Simulation summary

* Mo(111) with adsorbed cyclo-CH2CH2CHCHCH: rev-vdW-DF2 d_min(C–Mo), adsorbate C to surface Mo 2.22 Å, d_min(H–Mo), adsorbate H to surface Mo 2.03 Å, d_max(C-C) within the adsorbate 1.54 Å, length of the C–H bond in the adsorbed state 1.18 Å